Computed values

Q: What does LDA give for Sr3GeO5 in P-43m, No. 215 (at 15 GPa)?
A: The calculated Eg^dir is 2.554 eV.

Q: What does HSE06+D3(BJ) give for Ga4Se3S in P63mc (-1.2% biaxial strain in the (0001) plane)?
A: The calculated Eg^dir is 2.272 eV, the strain-induced change in total energy is 2.839 meV per atom and the mean in-plane stress (negative in compression) is -1.690 GPa.

Task: estimate the DD-r²SCANH+SOC result for Au2BrI in P-421m, No. 113 (+1% uniaxial strain along [110], other dimensions held).
Answer: calculated Eg^dir 2.823 eV

Q: What does HSE06 give for NaAl2BiO6 in R3, No. 146 (on the lattice of NaTi2BiO6)?
A: The calculated Eg^dir is 1.869 eV.

Q: What does B3LYP give for B5PAsSb3 in R3m, No. 160 (-0.75% biaxial strain in the (10-10) plane)?
A: The calculated Eg^dir is 2.278 eV.

Q: What does TASK give for Zr2PtS3Se3 in P3m1, No. 156?
A: The calculated Eg^dir is 1.455 eV.

Task: estimate the PBEsol result for Ga2AlAs3 in P3m1, No. 156 (+3.6% biaxial strain in the (0001) plane) (remark: doubtful: the gap is so narrow that the bands may be crossed or inverted).
Answer: calculated Eg^dir 0.139 eV

Q: What does r²SCAN0+SOC give for BeAg2GeS4 in I-4, No. 82 (+1.12% shear strain between [110] and [001])?
A: The calculated Eg^dir is 3.624 eV.